First-principles data

Calculations on the reaction SiCH3* + H* → CH4* + Si* on Si/Ti-terminated Ti5Si3(0001) with RPBE//rev-vdW-DF2 (remark: the program warned about an electronic state; a stray imaginary mode, so a lower structure may lie near; a lower path, on which other bonds change too, may exist; a much lower path may exist) yield an activation energy relative to the separately adsorbed reactants of 3.72 eV.
With r2SCAN+rVV10, we obtain for a vacant O site near the amorphous HfO$_{2}$/monolayer WS$_{2}$ interface (interface 2, 4.3 Å into a-HfO$_{2}$, site CN = 4 (Hf), ε$_{F}$ at VBM of ML-WS$_{2}$, μ set by the O$_{2}$ molecule) (remark: one site in one model; includes a wider rearrangement of the stack; not converged with the cell's size; a lower structure may be missing; not checked against measurements) a ΔH$_{f}$ (q = +2) of 0.90 eV.
With PBEsol ΔSCF on r2SCAN+rVV10 geometries, we obtain for an N atom (in C12H30N4W; bonded to C and W) of reacted W(NtBu)2(NMe2)2 (turned into C12H31N4OW (with OH from the slab, on Hf and O)) on hydroxylated monoclinic HfO2(-111), with 2.3 terminal OH and 2.3 bridging OH per nm² (coverage 0.57 per nm²) (remark: its lab check passed, but had no case like this; other products may be lower) an E$_{B}$(N 1s) (adsorbate-free surface E$_{vac}$ = 0, calibrated to one experimental line) of 402.64 eV.
Calculations on the etch step (*Ge)2(*GeH)Ge(OH) + HBr(g) → (*Ge)(*GeH)GeBr(OH) + *GeH (HBr breaking the Ge-Ge back bond) on Ge(100)-(2×1), with one OH and one H on each dimer, and every OH on the same side of the row (at the Ge that starts bonded to O at 1.80, Ge at 2.44, Ge at 2.45 and Ge at 2.52 Å, whose 2.44 Å bond breaks, 1.28 nm² cell) with r2SCAN+rVV10 (remark: its k-points omit Γ, so the gap may be too wide) yield a pre-reaction highest occupied energy level of the slab with respect to vacuum of -5.08 eV, an energy of the lowest unoccupied state of the initial slab, referenced to vacuum of -3.68 eV, a slab HOMO energy vs. vacuum after reaction, with any gas-phase product removed of -5.41 eV and a lowest unoccupied orbital energy ε$_{LUMO}$ of the slab relative to E$_{vac}$ (post-step, any volatile product removed) of -3.99 eV.
With PBEsol ΔSCF on HSE06 geometries, we obtain for an O atom (bonded to 2 Si at 1.64 to 1.65 Å with an angle of 144°; 2.0 Å from the defect's centre; 0.1 Å into the Si from the Si/SiO2 interface at the channel's upper face) at a Si dangling bond (backed by two Si and one O) with added F (charge 0; 0.1 Å into the amorphous SiO2 from the Si/SiO2 interface at the channel's upper face) in a stack of La-doped HfO$_{2}$/SiO$_{2}$ bilayer on the Si(001) substrate (remark: atoms' shifts narrowly missed their lab check; one small model of the interface; includes this model's interface dipole) an O 1s binding energy shift with respect to the average peak position within the amorphous SiO$_{2}$ on top of the channel without the defect of -0.95 eV, an initial-state part of the O 1s shift relative to the mean line inside the amorphous SiO$_{2}$ on the channel's upper face without the defect of 0.10 eV and a final-state (screening) part of the O 1s shift relative to the mean line inside the amorphous SiO$_{2}$ on the channel's upper face without the defect of -1.05 eV.
Calculations on an O atom (bonded to 1 In, 1 Ga and 1 Zn; 3.62 Å from the defect) at interstitial H (charge +1; as a hydroxyl; nearest metals Ga at 2.2 Å, Zn at 2.3 Å, Zn at 2.3 Å, Zn at 2.7 Å and Zn at 2.8 Å) in amorphous indium gallium zinc oxide with an atomic ratio of In:Ga:Zn = 1:3:6 with r²SCAN (remark: not checked against measurements; a learned potential made the glass; includes a lasting rearrangement of the glass; without the cell's charged background, about 0.2 eV higher per unit of positive charge; with the core hole its sign may differ) yield a ΔE$_{B}$(O 1s, initial state) with respect to the pristine-film O average of 0.20 eV and a ΔE$_{B}$(O 1s, initial state) with respect to the same site in the defect-free cell of -0.05 eV.
Calculations on solid Ni(C8H16N3S2)2 (C8H16N3S2 has SMILES CCN(CC)C([S-])=NC(=S)N(C)C) (crystal of discrete molecules packed in P21/c, 2 f.u. in the primitive cell) with rev-vdW-DF2 yield a frequency of the lowest optical mode at the Γ point of 21 cm⁻¹.
Calculations on the reaction SiHCl3* → SiHCl2* + Cl* on Si-terminated IrSi(011) (axes b < a < c) precovered with 7.6 Cl per nm² (lateral cell area: 1.57 nm²) with rev-vdW-DF2 (remark: this method missed its lab check on clean surfaces' barriers; the layer rearranges into a higher form than its reference, and a lower one may exist) yield an E$_{TS}$ − E$_{IS}$, with the adsorbed reactant as initial state of 1.72 eV and a TS energy vs. gas-phase reactant of 1.40 eV.
With r²SCAN, we obtain for an As vacancy with added 2 H near the interface of Al2O3 on cation-terminated In0.5Ga0.5As(001) (2.0 Å into the In0.5Ga0.5As from interface 1, the upper cation-terminated (001) face of In0.5Ga0.5As against Al2O3) (remark: one site in one model; this method missed its lab check) an oxygen-hydrogen bond length, charge state +1 of 0.991 angstrom, an oxygen–hydrogen harmonic stretching wavenumber, charge state +1 of 3184 cm⁻¹, a fundamental O-H stretch frequency (anharmonic), charge state +1 of 2829 cm⁻¹, a harmonic O–D stretching frequency, charge state +1 of 2318 cm⁻¹ and a ν$_{anh}$(O-D), charge +1 of 2133 cm⁻¹.
With RPBE on r2SCAN+rVV10 geometries, we obtain for a parallel-plate capacitor of wurtzite-type Al$_{0.86}$B$_{0.14}$N(0001) with both Cu(111) plates grounded (8 cation monolayers, chemically ordered with zigzag rows of the minor cation, single-domain state, abrupt contacts to fcc Cu strained onto the film) (remark: not checked against measurements; the electrode is strained by up to 6.1%) an out-of-plane electric field E$_{z}$ inside the film (negative if antiparallel to P) of -3.3 MV/cm.
With HISS, we obtain for a Si dangling bond (backed by three N) near the interface of Si3N4 on the polar faces of Al0.25Ga0.75N (1.0 Å into the amorphous Si3N4 from interface 2, the N face, (000-1), of Al0.25Ga0.75N against Si3N4, total charge 0, reaction: Si-H + H′2 → Si-H′ + HH′) (remark: one path at one site in one model; not checked against measurements) a forward activation energy of 2.00 eV, a reverse energy barrier of 2.66 eV and a ΔE$_{rxn}$ of -0.67 eV.
With HSE06-D3(BJ)//r2SCAN+rVV10, we obtain for the reaction Si2Cl6 → SiCl3* + SiCl3* (dissociative adsorption; SiCl3 = trichlorosilyl) on bare AlN(10-10) (0.93 nm² cell) (remark: not checked against measurements) a reaction energy with the separated reactants as the zero of energy, to the product of -3.88 eV.
Calculations on B segregated to the coincidence interface between Ru(0001) and TiN(001) (Ru replaced by a solute atom 1.3 Å from the interface, coverage one solute per 1.01 nm², 16 and 11 surface cells matched, relative rotation 4.3°, TiN strained 3.1% and -0.2%) with r²SCAN (remark: not checked against measurements; an idealized interface, with no sites tried inside the TiN) yield a ΔE$_{seg}$ from a bulk Ru interstitial site (negative = attractive) of -1.37 eV.
Calculations on an O atom (bonded to 3 In; 3.04 Å from the defect) at an O vacancy holding one H (charge +1; as H on metal; the missing O was bonded to 3 In; nearest metals In at 2.0 Å, In at 2.3 Å, In at 3.4 Å, In at 3.6 Å and In at 3.8 Å) in indium zinc oxide (amorphous, 2 In per 1 Zn) with LAK on r2SCAN geometries (remark: such values missed their lab check; a learned potential made the glass) yield a ¹⁷O quadrupolar coupling constant C_Q of 4.99 MHz.
With r²SCAN, we obtain for Cl impurity at the hcp Ru (20$\bar{2}$1)[1$\bar{2}$10] symmetric tilt GB (1.39 solutes per nm² of boundary) (remark: this method missed its lab check) an impurity segregation energy at its preferred segregation site, relative to its preferred site in bulk ruthenium (negative if bound) of -1.48 eV.
With r²SCAN, we obtain for europium-doped Hf$_{0.5}$Zr$_{0.5}$O$_{2}$, monoclinic P21/c polymorph, 12.5% cation-site substitution, 3.12% of O sites vacant as compensation (fully relaxed, single Hf$_{14}$Zr$_{14}$Eu$_{4}$O$_{62}$ SQS) (remark: not checked against measurements) a mean electronic dielectric constant of 4.59.
With PBE0-D3(BJ)/SMD//B3LYP-D4, we obtain for Si–Ge bond oxidation in Si(GeH$_{3}$)(OH)$_{2}$-GeH$_{3}$ (SiGe cluster model) by aqueous H$_{2}$O$_{2}$ (extra explicit H2O: 2, etchant: 1 mol/L, reaction type: multistep oxidation) (remark: this method missed its lab check; a lower path may exist; ωB97M-V's barriers for Ge and SiGe are far above those from measured etch rates) an activation free energy at 25 °C (largest rise from the reactants or any earlier minimum) of 101.1 kJ mol⁻¹ and a common logarithm of the transition-state theory (TST) rate per bond per second in 1 molar etchant at 25 °C of -4.9.
Calculations on WS$_{2}$ multilayer (6 layers, AbA/BcB/AbA/BcB/CaC/AbA stacking, bottom to top) (atomic planes listed from the bottom, A/B/C for anions and a/b/c for cations) with rev-vdW-DF2 with spin-orbit coupling (remark: not checked against measurements) yield a valence band maximum at the Γ point with respect to the top-surface vacuum level of -5.444 eV, a layer-resolved VBM weight (layer 1, numbered bottom to top) of 1 %, a layer-resolved VBM weight (layer 2, numbered bottom to top) of 4 %, a layer-resolved VBM weight (layer 3, numbered bottom to top) of 11 %, a layer-resolved VBM weight (layer 4, numbered bottom to top) of 29 % and a layer-resolved VBM weight (layer 5, numbered bottom to top) of 40 %.
With r²SCAN, we obtain for PtCoO$_{2}$ (platinum cobalt oxide) (No. 166) (delafossite structure, in shear on (0001) along [0-110], other stresses relaxed) (remark: run without spin, though a magnetic state lies lower at the highest stress) a normal strain ε$_{n}$ across the shear plane at γ = 1.4% of 0.0 %, a normal strain ε$_{n}$ across the shear plane at γ = 3.5% of 0.0 %, a normal strain ε$_{n}$ across the shear plane at γ = 7% of -0.2 %, a normal strain ε$_{n}$ across the shear plane at γ = 10.5% of -0.3 %, a normal strain ε$_{n}$ across the shear plane at γ = 14% of -0.6 % and a normal strain ε$_{n}$ across the shear plane at γ = 17.5% of -0.9 %.
Calculations on one impact of a neutral 25 eV Ar atom on α-quartz SiO$_{2}$(0001) with 9.7 geminal silanols per nm² after substituting Cl for 9.7 OH per nm² (incidence along the surface normal, impact parameter 1.93 Å with respect to Cl at height 0.7 Å and 0.54 Å with respect to O at depth 1.4 Å, surface temperature 0 K, depth counted downward from the top host atom) with r2SCAN molecular dynamics (remark: the total energy wasn't well conserved; one trajectory, not a mean) yield an E$_{kin}$,proj(t = 39.6 fs) of 9.57 eV, an E$_{kin}$,proj(t = 116.7 fs) of 1.65 eV, an E$_{kin}$,proj(t = 228.9 fs) of 0.07 eV, an E$_{kin}$,proj(t = 354.8 fs) of 0.18 eV and an E$_{kin}$,proj(t = 518.5 fs) of 0.07 eV.
Calculations on a Ga atom (bonded to 5 O; 3.92 Å from the defect) at an O vacancy (charge +2; the missing O was bonded to 1 In and 2 Ga; nearest metals Ga at 2.1 Å, Ga at 2.4 Å, In at 2.5 Å, Ga at 3.6 Å and Ga at 3.6 Å) in indium gallium oxide (amorphous, 1 In per 5 Ga) with r²SCAN (remark: such values missed their lab check; a learned potential made the glass; includes a lasting rearrangement of the glass; the sign means little, as η is near 1) yield a ⁷¹Ga QCC (C_Q) of 13.0 MHz and an EFG tensor asymmetry of 0.92.
Calculations on a regular Si-N bond near the interface of nitrided SiO2 on the polar faces of 4H-SiC (0.3 Å into the amorphous SiO2 from interface 1, the Si face, (0001), of 4H-SiC against nitrided SiO2, total charge 0, reaction: Si-N + HF → Si-F + H-N) with r2SCAN + transition-state theory with a kT/h prefactor (remark: one path at one site in one model; an end point may not be fully relaxed; more than one step, with one saddle converged; not checked against measurements) yield a common logarithm of the zero-point-corrected back-reaction rate in s⁻¹ at 125 °C of 2.4 and a common logarithm of the zero-point-corrected back-reaction rate in s⁻¹ at 400 °C of 6.9.
With HSE06 ΔSCF on r2SCAN+rVV10 geometries, we obtain for a C atom (in C9H17HfN2; bonded to 3 H and N; one of 4 alike) of reacted HfCp(NMe2)3 (split into C9H17FHfN2 (with F from the slab, with no bond to the surface) and C2H6N (on Si)) on F/Si(100)-(2×1) (1 ML, one F per dimer atom) (surface coverage 0.85 nm⁻²) (remark: its lab check passed, but had no case like this; other products may be lower) an E$_{B}$(C 1s) (adsorbate-free surface E$_{vac}$ = 0, calibrated to one experimental line) of 291.21 eV.
With HSE, we obtain for Be on Ga's site next to Mg on Ga's site in β-Ga2O3 (C2/m) (charge -1, spin 1/2, on the Ga site with 4 O at a mean 1.84 Å and the Ga site with 6 O at a mean 2.00 Å, about C1 symmetry, nucleus: Ga with 4 O at 1.83 to 1.86 Å, 3.53 Å from the atom with the most spin) (remark: the isotropic part lacks core polarization) a ⁶⁹Ga isotropic hyperfine coupling of -11.7 MHz and an axial hyperfine coupling constant b of ⁶⁹Ga (with A∥ = a + 2b) of 0.40 MHz.